Computed values

HSE06 hybrid DFT gives La2SiO2 (I4/mmm) an elastic stiffness c33 of 94.97 GPa, an elastic stiffness c44 of 16.95 GPa, a ν (Hill average) of 0.279, a polycrystalline longitudinal elastic wave velocity vl of 4.465 km s⁻¹, a polycrystalline shear wave velocity of 2.473 km s⁻¹ and a Debye temperature ΘD from the average sound velocity of 291.6 K. r2SCAN meta-GGA predicts that Cu3Tl2SeS (R3m) has an elastic stiffness c33 of 51.65 GPa, an elastic stiffness c44 of 17.63 GPa, a ν (Hill average) of 0.288, a polycrystalline longitudinal elastic wave velocity vl of 2.568 km s⁻¹, a polycrystalline shear wave velocity of 1.402 km s⁻¹ and a Debye temperature ΘD from the average sound velocity of 169.2 K. HSE06 hybrid DFT gives Al₆N₅P (R3, No. 146) an elastic stiffness c33 of 326.1 GPa, an elastic stiffness c44 of 91.65 GPa, a ν (Hill average) of 0.256, a Vickers hardness (empirical model) of 15.64 GPa, a polycrystalline longitudinal elastic wave velocity vl of 10.07 km s⁻¹ and a polycrystalline shear wave velocity of 5.771 km s⁻¹. r2SCAN meta-GGA gives Ni₂PdIn₂ (P3m1, No. 156) (lattice fixed to that of Ni₂CuIn₂) an elastic stiffness c33 of 305.8 GPa, an elastic stiffness c44 of 35.81 GPa, a ν (Hill average) of 0.365, a polycrystalline longitudinal elastic wave velocity vl of 4.677 km s⁻¹, a polycrystalline shear wave velocity of 2.156 km s⁻¹ and a Debye temperature ΘD from the average sound velocity of 288.1 K. r2SCAN meta-GGA predicts that KYbS2 (P63/mmc) has an elastic stiffness c33 of 88.29 GPa, an elastic stiffness c44 of 28.24 GPa, a ν (Hill average) of 0.235, a polycrystalline longitudinal elastic wave velocity vl of 4.488 km s⁻¹, a polycrystalline shear wave velocity of 2.640 km s⁻¹ and a Debye temperature ΘD from the average sound velocity of 298.6 K. DFT (PBEsol) gives CuGePS (R3m, No. 160) an elastic stiffness c33 of 178.2 GPa, an elastic stiffness c44 of 39.94 GPa, a ν (Hill average) of 0.299, a polycrystalline longitudinal elastic wave velocity vl of 5.648 km s⁻¹, a polycrystalline shear wave velocity of 3.024 km s⁻¹ and a Debye temperature ΘD from the average sound velocity of 380.6 K. HSE06 hybrid DFT predicts that Cu₂CoAl₄ (P4/mmm, No. 123) has an elastic stiffness c33 of 204.3 GPa, an elastic stiffness c44 of 90.22 GPa, a ν (Hill average) of 0.276, a polycrystalline longitudinal elastic wave velocity vl of 6.539 km s⁻¹, a polycrystalline shear wave velocity of 3.640 km s⁻¹ and a Debye temperature ΘD from the average sound velocity of 504.8 K. DFT (PBEsol) predicts that SrAuP (I-4m2) has an elastic stiffness c33 of 155.5 GPa, an elastic stiffness c44 of 30.13 GPa, a ν (Hill average) of 0.299, a polycrystalline longitudinal elastic wave velocity vl of 3.960 km s⁻¹, a polycrystalline shear wave velocity of 2.121 km s⁻¹ and a Debye temperature ΘD from the average sound velocity of 249.4 K. DFT (PBEsol) predicts that NbMoCdC (P3̄m1, No. 164) has an elastic stiffness c33 of 263.6 GPa, an elastic stiffness c44 of 86.20 GPa, a ν (Hill average) of 0.267, a polycrystalline longitudinal elastic wave velocity vl of 5.832 km s⁻¹, a polycrystalline shear wave velocity of 3.288 km s⁻¹ and a Debye temperature ΘD from the average sound velocity of 443.2 K. r2SCAN meta-GGA predicts that LuF₃ (lutetium trifluoride) (P6₃/m, No. 176) (lattice fixed to that of NpF₃) has an elastic stiffness c33 of 32.21 GPa, an elastic stiffness c44 of 6.27 GPa, a ν (Hill average) of 0.324, a polycrystalline longitudinal elastic wave velocity vl of 2.735 km s⁻¹, a polycrystalline shear wave velocity of 1.395 km s⁻¹ and a Debye temperature ΘD from the average sound velocity of 184.8 K. HSE06 hybrid DFT predicts that PbZrN₂ (R3̄m, No. 166) (lattice fixed to that of CaZrN₂) has an elastic stiffness c33 of 439.5 GPa, an elastic stiffness c44 of 138.0 GPa, a ν (Hill average) of 0.285, a polycrystalline longitudinal elastic wave velocity vl of 6.442 km s⁻¹, a polycrystalline shear wave velocity of 3.535 km s⁻¹ and a Debye temperature ΘD from the average sound velocity of 496.7 K. r2SCAN meta-GGA predicts that Lu₄AuCu₂Ga (R3̄m, No. 166) has an elastic stiffness c33 of 156.2 GPa, an elastic stiffness c44 of 38.25 GPa, a ν (Hill average) of 0.303, a polycrystalline longitudinal elastic wave velocity vl of 3.576 km s⁻¹, a polycrystalline shear wave velocity of 1.901 km s⁻¹ and a Debye temperature ΘD from the average sound velocity of 232.1 K. r2SCAN meta-GGA predicts that CdSbAs (P3m1, No. 156) has an elastic stiffness c33 of 71.79 GPa, an elastic stiffness c44 of 25.54 GPa, a ν (Hill average) of 0.295, a polycrystalline longitudinal elastic wave velocity vl of 3.385 km s⁻¹, a polycrystalline shear wave velocity of 1.824 km s⁻¹ and a Debye temperature ΘD from the average sound velocity of 207.4 K. HSE06 hybrid DFT predicts that BiOF (bismuth oxide fluoride) (R3̄m, No. 166) (lattice fixed to that of HoOF) has an elastic stiffness c33 of 292.4 GPa, an elastic stiffness c44 of 39.63 GPa, a ν (Hill average) of 0.406, a polycrystalline longitudinal elastic wave velocity vl of 5.216 km s⁻¹, a polycrystalline shear wave velocity of 2.073 km s⁻¹ and a Debye temperature ΘD from the average sound velocity of 296.2 K. DFT (PBEsol) gives Pd₃Se₂ (R32, No. 155) an elastic stiffness c33 of 163.6 GPa, an elastic stiffness c44 of 36.19 GPa, a ν (Hill average) of 0.355, a polycrystalline longitudinal elastic wave velocity vl of 4.230 km s⁻¹, a polycrystalline shear wave velocity of 2.004 km s⁻¹ and a Debye temperature ΘD from the average sound velocity of 254.6 K. BEEF-vdW predicts that HfWN (P4/nmm, No. 129) has an elastic stiffness c33 of 461.9 GPa, an elastic stiffness c44 of 133.1 GPa, a ν (Hill average) of 0.266, a polycrystalline longitudinal elastic wave velocity vl of 5.481 km s⁻¹, a polycrystalline shear wave velocity of 3.095 km s⁻¹ and a Debye temperature ΘD from the average sound velocity of 431.6 K.